DFT results

| formula | symmetry | system | theory | E(-/0) - E_VBM [eV] | E_CBM - E(-/0) [eV] |
|---|---|---|---|---|---|
| wurtzite AlAs | P63mc | N on As's site | r²SCAN with HSE06 band edges | 2.35 | 0.05 |